First-principles data

KCO2H (Cmcm), (100) surface, 11.7 Å film / WC / EA 2.48 eV
Tl2ReBr6 (C2/m), sheet, 1 layer / vdW-DF2 (remark: not the ground state) / maximum site-projected spin moment 2.277 Bohr magnetons
(112̄0) Al1 C2 Ge1 Nb4 surface (P6̄m2, no. 187), 7.9 Å slab / GGA-PBEsol / work function φ 3.85 eV
(112̄0) Ru1 Ti4 surface (R3̄m, no. 166), 4.4 Å slab / vdW-DF-cx / work function φ 4.27 eV
C1 Sn1 Ti3 (Pm3̄m, no. 221) / DFT-LDA / mean density of states in a window of roughly ±0.4 eV centred on EF 1.099 states/eV per atom
Ag1 Pd1 (P6̄m2, no. 187) / TM / mean density of states in a window of roughly ±0.4 eV centred on EF 0.505 states/eV per atom
LaSc2Ga4 (Immm), (100) surface, 4.1 Å film / GGA-PBEsol / work function φ 3.64 eV
(010) Ba2 In1 P1 Pb1 surface (P2₁/m, no. 11), 9.5 Å slab / GGA-PBEsol / γ_surf 0.61 J m-2